Computed values

formula	symmetry	theory	remark	formation energy [eV per atom]	experiment
Mo2TaNb	Fm-3m	DFT-PBEsol	-	-0.16	-
ReMoS4	P-6m2	PET-OMat-S (machine-learned potential)	doubtful: it includes the strain energy of another functional's geometry	-0.56	-
BaCaZr2O6	P4/mmm	DFT-PBE	-	-3.19	-
MnZnAg2F7	Imma	PBE+U	-	-2.17	-
Al6NbTi	C2/m	DFT (LDA)	doubtful: it includes the strain energy of another functional's geometry	-0.43	-
Sn2ZrHfS8	P3m1	PBE+D3(BJ)	-	-1.10	-
beta-copper(II) selenide	-	MACE-MPA-0 (machine-learned potential)	-	-0.15	formation enthalpy -36.8 kJ/mol (β, 298 K)
Sn2SSe	P4/nmm	SevenNet-l3i5 (machine-learned potential)	-	-0.41	-
WHfO5	Pmc2_1	DFT-r2SCAN	doubtful: it includes the strain energy of another functional's geometry	-2.80	-
Ti2NbVN4	R3m	MACE-MPA-0 (machine-learned potential)	-	-1.38	-
NbIrS	Pmn2_1	DFT-PBEsol	doubtful: it includes the strain energy of another functional's geometry	-0.46	-
W3GeSi5	Cm	optB88-vdW	doubtful: it includes the strain energy of another functional's geometry	-0.12	-
Ni4Mo3W	P-6m2	MACE-MPA-0 (machine-learned potential)	-	0.15	-
SnSiSe2F2	Pmn2_1	rev-vdW-DF2	-	-1.32	-
Au4GaSn	R3	revPBE+D3(BJ)	doubtful: it includes the strain energy of another functional's geometry	-0.06	-
barium peroxide (BaO2)	I4_1/amd	DFT-PBE	-	-1.01	BaO2 (I4/mmm): formation enthalpy -634 kJ/mol, or -2.19 eV/atom (298 K)
CrMoC2	P-3m1	DFT-r2SCAN	-	0.09	-
AgPdK2F6	Fm-3m	PET-MAD-S 1.6 (machine-learned potential)	-	-2.13	-
YVB4	Pmmm	DFT-PBEsol	-	-0.62	-
beta-quartz GeO2	P6222	SevenNet-0 (machine-learned potential)	-	-1.61	GeO2 (amorphous): formation enthalpy -129.08 kcal/mol
GaCoTb	Pnma	DFT-PBE	-	-0.47	-
Ba2OBr2	Cmmm	PBE+D3(BJ)	doubtful: it includes the strain energy of another functional's geometry	-2.46	-
CdPb6Se7	R-3m	DFT-PBEsol	-	-0.53	-
CsCl-type cobalt monosilicide	-	DFT-r2SCAN	-	-0.35	CoSi (FeSi type, P213): formation enthalpy -24 kcal/mol